DFT results

We ran r2SCAN+rVV10 on Be4F6O [No. 186] and found that its heat of formation is -3.37 eV/atom.

When FeH5Zr2 [No. 63] is calculated with r²SCAN, the heat of formation is -0.43 eV/atom.

We ran GGA-PBE on thallium indium disulfide (TlInS2) [No. 166] and found that its heat of formation is -0.53 eV/atom.

We ran r²SCAN on HgKLuTe3 [No. 166] and found that its heat of formation is -1.09 eV/atom.

When Mn4NaO8 [No. 12] is calculated with r²SCAN, the heat of formation is -1.99 eV/atom.

When RbS2Zr [No. 194] is calculated with r²SCAN, the heat of formation is -1.72 eV/atom.

When elpasolite F6NaRb2Yb is calculated with HSE, the heat of formation is -3.36 eV/atom.

When TlCd2GaTe4 [Ama2] is calculated with r²SCAN, the heat of formation is -0.45 eV/atom.